Calculated properties

With PW91, we obtain for ZrNbSiGe (Pmmm) a density of states within about 0.2 eV of the Fermi level of 0.490 states/eV per atom.
Calculations on orthorhombic palladium nickel germanide (PdNiGe2) (Pmc21) ((001) biaxial strain, ε = -4.5%) with r2SCAN yield a density of states within about 0.2 eV of the Fermi level of 0.266 states/eV per atom, an energy relative to the unstrained cell of 30.65 meV/atom and a mean in-plane stress, positive in tension of -7.723 GPa.
With AM05, we obtain for Si2CGe (Cm) (-1.2% biaxial strain in the (010) plane) a density of states within about 0.2 eV of the Fermi level of 0.121 states/eV per atom.
Calculations on monoclinic Ta-Nb compound Ta5Nb (P2/m) with r2SCAN+rVV10 yield a density of states within about 0.2 eV of the Fermi level of 1.243 states/eV per atom.
With BLYP, we obtain for trigonal KPdS6I (P312) a density of states within about 0.2 eV of the Fermi level of 0.623 states/eV per atom.
Calculations on Fe3Pt2Ni3 (P4mm) with PBE yield a density of states within about 0.2 eV of the Fermi level of 0.849 states/eV per atom, a spin polarisation near the Fermi level of -53.32 % and a largest spin moment on one atom of 2.930 μB.
Calculations on rhombohedral vanadium oxide (V2O3) (R-3m) with PBEsol yield a density of states within about 0.2 eV of the Fermi level of 0.424 states/eV per atom.
With PBEsol, we obtain for tetragonal TiSiN (I-4m2) a density of states within about 0.2 eV of the Fermi level of 0.735 states/eV per atom.
With PBE, we obtain for CaFeO2 (P4/mmm) a density of states within about 0.2 eV of the Fermi level of 0.457 states/eV per atom, a mean Fermi velocity of 3.758 10⁵ m/s, a spin polarisation near the Fermi level of -56.57 % and a largest spin moment on one atom of 2.514 μB.
With WC, we obtain for tetragonal strontium palladium germanide (SrPd2Ge2) (I4/mmm) (under 8 GPa pressure) a density of states within about 0.2 eV of the Fermi level of 0.569 states/eV per atom.
With vdW-DF-cx, we obtain for tetragonal Ti-Co-Cu-Al compound TiCoCuAl (P4mm) ((001) biaxial strain, ε = +1.6%) a density of states within about 0.2 eV of the Fermi level of 0.749 states/eV per atom and a mean Fermi velocity of 2.921 10⁵ m/s.
With LDA, we obtain for Mn6RuPtN2 (P4/mmm) (remark: doubtful) a density of states within about 0.2 eV of the Fermi level of 0.891 states/eV per atom, a spin polarisation near the Fermi level of 18.81 % and a largest spin moment on one atom of 2.713 μB.
With r2SCAN, we obtain for orthorhombic Au-In compound AuIn (Cmmm) (under 6 GPa pressure) a density of states within about 0.2 eV of the Fermi level of 0.244 states/eV per atom.
Calculations on tetragonal tin copper oxide (SnCuO2) (P4mm) with r2SCAN (remark: doubtful) yield a density of states within about 0.2 eV of the Fermi level of 0.311 states/eV per atom.
With r2SCAN, we obtain for CoIr2PdSi4 (Pm) (at 12 GPa) a density of states within about 0.2 eV of the Fermi level of 0.221 states/eV per atom.
With PBEsol, we obtain for Co3Cu2 (P3m1) (+1% biaxial strain in the (0001) plane) a density of states within about 0.2 eV of the Fermi level of 0.854 states/eV per atom, a spin polarisation near the Fermi level of -59.90 % and a largest spin moment on one atom of 1.618 μB.
With PBEsol, we obtain for cubic InBSF4 (F-43m) a density of states within about 0.2 eV of the Fermi level of 0.074 states/eV per atom.
Calculations on CrMnBi2 (P-3m1) with r2SCAN+rVV10 yield a density of states within about 0.2 eV of the Fermi level of 0.326 states/eV per atom, a mean Fermi velocity of 7.137 10⁵ m/s, a spin polarisation near the Fermi level of 60.17 % and a largest spin moment on one atom of 3.980 μB.
Calculations on delta-NbN (in the unit cell of HfN) with revPBE yield a density of states within about 0.2 eV of the Fermi level of 0.539 states/eV per atom and a mean Fermi velocity of 7.720 10⁵ m/s.
With r2SCAN, we obtain for YScAuGa (F-43m) a density of states within about 0.2 eV of the Fermi level of 0.541 states/eV per atom and a mean Fermi velocity of 4.556 10⁵ m/s.
Calculations on tetragonal manganese antimonide (Mn2Sb) (P4/nmm) (strained +4.5% in shear between [001] and [110]) with LDA (remark: not the ground state) yield a density of states within about 0.2 eV of the Fermi level of 1.099 states/eV per atom, a spin polarisation near the Fermi level of 3.44 % and a largest spin moment on one atom of 2.712 μB. Experiment gives unstrained Mn2Sb (Cu2Sb type, P4/nmm) an ordered moment of 2.1 μB (for Mn, Mn1 site, antiparallel to Mn2).
Calculations on Cu6PbSb (P4/mmm) with PBEsol yield a density of states within about 0.2 eV of the Fermi level of 0.293 states/eV per atom.
With LDA, we obtain for tetragonal cobalt palladium nickel silicide (CoPd3Ni2Si3) (I-4m2) a density of states within about 0.2 eV of the Fermi level of 0.668 states/eV per atom.
With optB88-vdW, we obtain for rhombohedral Ge2Si3C3Sn2 (R3m) a density of states within about 0.2 eV of the Fermi level of 0.168 states/eV per atom.
Calculations on γ-TiCu with r2SCAN yield a density of states within about 0.2 eV of the Fermi level of 0.588 states/eV per atom and a mean Fermi velocity of 3.850 10⁵ m/s.
With PBEsol, we obtain for orthorhombic hafnium titanium nitride (HfTi3N4) (Cmmm) a density of states within about 0.2 eV of the Fermi level of 0.421 states/eV per atom.
Calculations on hexagonal chromium iron boride (CrFeB4) (P-6m2) (under uniaxial strain of +1% in the [1-100] direction) with PW91 yield a density of states within about 0.2 eV of the Fermi level of 0.478 states/eV per atom.
With PBEsol, we obtain for an ultrathin sheet of zirconium vanadium tungsten selenide (Zr2VWSe8) (remark: not the ground state) a density of states within about 0.2 eV of the Fermi level of 0.574 states/eV per atom and a spin polarisation near the Fermi level of 34.49 %.
Calculations on SnMoS4 (P3m1) (on the lattice of SnMoSe4) with rev-vdW-DF2 (remark: doubtful) yield a density of states within about 0.2 eV of the Fermi level of 0.370 states/eV per atom.
With PBE, we obtain for Ni3Cu2Al5 (P4/mmm) (+3% uniaxial strain along [110]) (remark: doubtful: the k-mesh, or the interpolation on it, may be too coarse) a density of states within about 0.2 eV of the Fermi level of 0.269 states/eV per atom.
Calculations on monoclinic SnTi3CGe3 (Cm) with SCAN yield a density of states within about 0.2 eV of the Fermi level of 0.525 states/eV per atom.
With PBEsol, we obtain for cubic yttrium manganese iron oxide (Y2MnFeO6) (Fm-3m) a density of states within about 0.2 eV of the Fermi level of 0.269 states/eV per atom, a spin polarisation near the Fermi level of -77.63 % and a largest spin moment on one atom of 3.346 μB.